Calculated properties

When MoO2Br2 adsorbed on a full inhibitor layer of bis(dimethylamino)dimethylsilane (bound by SiMe2(NMe2)2 + H* → SiC4H12N* + C2H7N; 2.1 per nm²) on a-SiO2 with a surface OH coverage of 4.1 per nm² (1.45 nm² surface unit cell) is calculated with transition-state theory on HSE06-D3(BJ)//r2SCAN+rVV10 (remark: not checked against measurements; one patch of a glass that a learned potential made; the slab has a lower form; with estimated vibrations), the Arrhenius activation energy of molecular desorption (400 °C) is 0.79 eV, the log10 of the rate constant of molecular desorption in s⁻¹ (250 °C) is 10.5 and the log10 of the rate constant of molecular desorption in s⁻¹ (400 °C) is 12.2.